| crystal | system | method | remark | energy of dissociation at 0 K [eV] |
|---|---|---|---|---|
| formation of the F⁺ fragment ion from gaseous MoF<sub>5</sub>(OH)⁺ by neutral loss of MoF<sub>4</sub>(OH) | - | ωB97M-V//ωB97X-D3(BJ) | not checked against measurements | 9.01 |
| gas-phase fragmentation reaction [RuCl2(NH2)]⁺ → [NH2]⁺ + RuCl2 | - | ωB97M-V//ωB97X-D3(BJ) | not checked against measurements | 4.53 |
| formation of the I⁺ fragment ion from gaseous SI<sub>2</sub>⁺ by neutral loss of SI | - | ωB97M-V//ωB97X-D3(BJ) | not checked against measurements | 3.10 |
| gas-phase dissociation HfCl2(OtBu)⁻ → HfCl(OtBu)⁻ + Cl | - | ωB97M-V//ωB97X-D3(BJ) | not checked against measurements | 5.29 |
| gas-phase dissociation GaH(NMe2)2⁻ → Ga(NMe2)2⁻ + H | - | ωB97M-V//ωB97X-D3(BJ) | not checked against measurements; the ion is at best metastable | 1.78 |
| the gas-phase dissociation AlF(NH2)2⁺ → AlF(NH2) + NH2⁺ | - | ωB97M-V//ωB97X-D3(BJ) | not checked against measurements | 6.25 |
| bond cleavage in gaseous RuHCl2⁻ yielding RuCl2⁻ and a neutral H atom | - | ωB97M-V//ωB97X-D3(BJ) | not checked against measurements | 2.21 |
| gas-phase dissociation Hf(OiPr)4⁻ → Hf(OiPr)3 + OiPr⁻ | - | ωB97M-V//ωB97X-D3(BJ) | not checked against measurements; the ion is at best metastable | 2.83 |
| Cl⁻ formation from gas-phase GaCl⁻ by Ga atom loss | - | ωB97M-V//ωB97X-D3(BJ) | not checked against measurements | 1.32 |
| dissociation of rearranged CH<sub>2</sub>SiH<sub>3</sub>⁺ into SiH<sub>2</sub>CH<sub>2</sub> and H⁺ in the gas phase | parent molecule: silylmethyl radical | ωB97M-V//ωB97X-D3(BJ) | not checked against measurements | 8.97 |
| the gas-phase dissociation ZrF3(NH2)⁻ → ZrF2(NH2) + F⁻ | - | ωB97M-V//ωB97X-D3(BJ) | not checked against measurements | 3.56 |
| gas-phase dissociation B(tBu)Cl2⁺ → B(tBu)Cl + Cl⁺ | - | ωB97M-V//ωB97X-D3(BJ) | not checked against measurements | 8.66 |
| gas-phase dissociation 4-MeOC6H4NH2⁻ (in loosely held pieces) → C6H6N (SMILES Nc1cc[c]cc1) + OCH3⁻ | parent molecule: 4-methoxyaniline | ωB97M-V//ωB97X-D3(BJ) | not checked against measurements; the ion is at best metastable | 2.25 |
| gas-phase dissociation Mo(NtBu)2H2⁺ → Mo(NtBu)H2 + NtBu⁺ (rearranged) | - | ωB97M-V//ωB97X-D3(BJ) | not checked against measurements; the double hybrid and the other functionals disagree | 2.65 |
| formation of the H⁺ fragment ion from gaseous SnH<sub>3</sub>Cl⁺ by neutral loss of SnH<sub>2</sub>Cl | - | ωB97M-V//ωB97X-D3(BJ) | not checked against measurements | 5.93 |
| the gas-phase dissociation ZnF(acac)⁻ → Zn(acac) + F⁻ | acac: acetylacetonato | ωB97M-V//ωB97X-D3(BJ) | not checked against measurements | 2.49 |
| SnHCl<sub>3</sub>⁻(g) → SnCl<sub>3</sub>(g) + H⁻(g) | - | ωB97M-V//ωB97X-D3(BJ) | not checked against measurements | 4.03 |
| GeCl<sub>3</sub>(NSi<sub>2</sub>H<sub>6</sub>)⁻(g) → GeCl<sub>2</sub>(NSi<sub>2</sub>H<sub>6</sub>)(g) + Cl⁻(g) | - | ωB97M-V//ωB97X-D3(BJ) | not checked against measurements | 2.02 |
| gas-phase dissociation (SiH3)2O⁺ → SiH3 + SiH3O⁺ (rearranged) | - | ωB97M-V//ωB97X-D3(BJ) | not checked against measurements | 0.99 |
| gas-phase dissociation MePO3H2⁺ → CH2P(O)(OH)2⁺ (rearranged) + H | parent molecule: methylphosphonic acid | ωB97M-V//ωB97X-D3(BJ) | not checked against measurements | 2.43 |
| removal of one neutral chlorine atom from a free, rearranged MnCl<sub>3</sub>⁺ ion to leave MnCl<sub>2</sub>⁺ | - | ωB97M-V//ωB97X-D3(BJ) | not checked against measurements | 2.09 |
| gas-phase bond cleavage in SiFBrI2⁻ yielding SiFI2 + Br⁻ | - | ωB97M-V//ωB97X-D3(BJ) | not checked against measurements | 2.07 |
| gas-phase dissociation AlMe2Cl⁻ → AlMe2⁻ + Cl | - | ωB97M-V//ωB97X-D3(BJ) | not checked against measurements | 4.65 |
| gas-phase dissociation ZrCl(OMe)2⁺ → ZrCl(OMe)⁺ + OCH3 | - | ωB97M-V//ωB97X-D3(BJ) | not checked against measurements | 5.12 |
| unimolecular decomposition of the free InBr<sub>2</sub>I cation to I + InBr<sub>2</sub>⁺ | - | ωB97M-V//ωB97X-D3(BJ) | not checked against measurements | 0.63 |
| the gas-phase dissociation CF3CHFCF3⁻ (much stretched) → CF3CHCF3 + F⁻ | parent molecule: 1,1,1,2,3,3,3-heptafluoropropane | ωB97M-V//ωB97X-D3(BJ) | not checked against measurements | 1.47 |
| gas-phase dissociation CHF2CN⁻ (much stretched) → CF2CN⁻ + H | parent molecule: difluoroacetonitrile | ωB97M-V//ωB97X-D3(BJ) | not checked against measurements; the ion is at best metastable; a dipole-bound anion wouldn't show in this basis | 1.89 |
| formation of the Cl⁺ fragment ion from gaseous AlClBr⁺ by neutral loss of AlBr | - | ωB97M-V//ωB97X-D3(BJ) | not checked against measurements | 8.25 |
| gas-phase dissociation CF3CH=CHF⁺ → CF3CHCH⁺ + F | parent molecule: (E)-1,3,3,3-tetrafluoropropene | ωB97M-V//ωB97X-D3(BJ) | not checked against measurements | 3.84 |
| gas-phase dissociation Co(CO)2(NO)(NCMe)⁻ → Co(CO)(NO)(NCMe)⁻ + CO | NCMe: acetonitrile | ωB97M-V//ωB97X-D3(BJ) | not checked against measurements; spin-contaminated; the ion is at best metastable | 0.91 |
| gas-phase dissociation GaCpCl2⁺ (rearranged) → GaCpCl + Cl⁺ | - | ωB97M-V//ωB97X-D3(BJ) | not checked against measurements | 8.59 |
| formation of the I⁺ fragment ion from gaseous CoI(CO)⁺ by neutral loss of Co(CO) | - | ωB97M-V//ωB97X-D3(BJ) | not checked against measurements; includes a large, rough spin-orbit shift; a ground state's spin is unsure; spin-contaminated | 5.34 |